Calculations on Sr₂Pt₂Sn in Immm with r²SCAN yield an E_form of -0.93 eV/atom.
With HSE, we obtain for MnPa₂S₆ in Pnnm a computed E_g (direct) of 1.96 eV and a computed SOC-corrected band gap of 1.82 eV.